Computed values

PtNi3Si4 [Pm], -0.5% biaxial strain in the (001) plane | r2SCAN | N(E) within ~0.2 eV of EF 0.252 states/eV per atom
PbBi [C2/m], -0.5% uniaxial strain along [100] | PBEsol | N(E) within ~0.2 eV of EF 0.544 states/eV per atom
NiPtS2 [P-3m1], on the lattice of PdPtS2 | PBEsol | N(E) within ~0.2 eV of EF 0.618 states/eV per atom | average electron speed at the Fermi level 3.185 10⁵ m/s
SrCaScReO6 [F-43m] | PBEsol | N(E) within ~0.2 eV of EF 0.414 states/eV per atom | spin polarisation in the vicinity of the Fermi level 22.27 % | maximum local spin moment 0.275 μ_B
In4BP3As2 [R3m] | PBE | N(E) within ~0.2 eV of EF 0.057 states/eV per atom
A15 Ta3Si [Pm-3n] | r2SCAN | N(E) within ~0.2 eV of EF 1.031 states/eV per atom
Mn3IrN [Pm-3m], +1% biaxial strain in the (001) plane | revPBE (remark: doubtful) | N(E) within ~0.2 eV of EF 1.293 states/eV per atom
Pt2CuAl [P4/mmm] | r2SCAN | N(E) within ~0.2 eV of EF 0.184 states/eV per atom | average electron speed at the Fermi level 6.475 10⁵ m/s
CuSn3O4 [P4mm], +2% biaxial strain in the (001) plane | LDA | N(E) within ~0.2 eV of EF 0.242 states/eV per atom
Ta2NbN3 [P-6] | PBE | N(E) within ~0.2 eV of EF 0.108 states/eV per atom | Drude ħω_p (rms average over x, y and z) 3.184 eV | basal-plane Drude plasma energy ħω_p 3.181 eV | unscreened plasma frequency along c 3.189 eV | directionally averaged resistivity–mean free path product 33.76 10⁻¹⁶ Ω m² | basal-plane ρλ 32.43 10⁻¹⁶ Ω m²
Ba2BiPbS6 [C2/m] | PBE | N(E) within ~0.2 eV of EF 0.512 states/eV per atom
NbTe2, sheet | revPBE | N(E) within ~0.2 eV of EF 1.034 states/eV per atom